* I4/mcm CuAl2(110) on C2/m BiS2(10-1): r2SCAN+rVV10 with HSE06 band edges (remark: this method failed a lab check: a barrier's change between two metals on one substrate) Schottky barrier Φ_n 0.345 eV, Schottky barrier Φ_p 1.08 eV
* CoPt(100)/SbI3(01-12) interface: r2SCAN+rVV10 with HSE06 band edges (remark: this method failed a lab check: a barrier's change between two metals on one substrate) Schottky barrier Φ_n 0.777 eV, Schottky barrier Φ_p 1.41 eV
* Ho on CdS(0001): r2SCAN with HSE06 band edges (remark: this method failed a lab check: a barrier's change between two contacts on one III–V crystal; this method failed a lab check: a barrier's change between two nitrides or other such compounds on Si or Ge; 4f levels left out) Schottky barrier Φ_n -0.458 eV, Schottky barrier Φ_p 2.62 eV
* hexagonal La(0001)/Fe3Al2Si3(001) interface: r2SCAN+rVV10 with HSE06 band edges (remark: this method failed a lab check: a barrier's change between two metals on one substrate) Schottky barrier Φ_n 0.841 eV, Schottky barrier Φ_p 0.163 eV
* CuAl(10-1)/In4Sn3O12(001) interface: r2SCAN+rVV10 with HSE06 band edges (remark: this method failed a lab check: a barrier's change between two metals on one substrate) Schottky barrier Φ_n -0.958 eV, Schottky barrier Φ_p 3.74 eV
* V3Ge(100)/Ca4Bi2O(001) interface: r2SCAN+rVV10 with HSE06 band edges (remark: this method failed a lab check: a barrier's change between two metals on one substrate) Schottky barrier Φ_n 0.709 eV, Schottky barrier Φ_p 0.214 eV
* W5Si3(100)/MgSiN2(100) interface, coincidence cell 2: r2SCAN+rVV10 with HSE06 band edges (remark: this method failed a lab check: a barrier's change between two metals on one substrate) Schottky barrier Φ_n 2.99 eV, Schottky barrier Φ_p 2.59 eV
* Ag(111)/NiCl2(0001) interface: r2SCAN+rVV10 with HSE06 band edges (remark: this method failed a lab check: a barrier's change between two metals on one substrate) Schottky barrier Φ_n 1.18 eV, Schottky barrier Φ_p 3.05 eV
* Ni(111) on Li2O(110) (antifluorite structure): r2SCAN+rVV10 with HSE06 band edges Schottky barrier Φ_n 3.61 eV
* Ru(10-10)/NaYS2(10-14) interface, coincidence cell 2: r2SCAN+rVV10 with HSE06 band edges (remark: this method failed a lab check: a barrier's change between two metals on one substrate) Schottky barrier Φ_n 0.550 eV, Schottky barrier Φ_p 2.63 eV
* Mo(100)/Na3OCl(100) interface: r2SCAN+rVV10 with HSE06 band edges (remark: this method failed a lab check: a barrier's change between two metals on one substrate) Schottky barrier Φ_n -0.0221 eV, Schottky barrier Φ_p 3.68 eV
* HoHg(111)/NaMgAs(001) interface: r2SCAN+rVV10 with HSE06 band edges (remark: this method failed a lab check: a barrier's change between two metals on one substrate; 4f levels left out) Schottky barrier Φ_n -0.0143 eV, Schottky barrier Φ_p 1.77 eV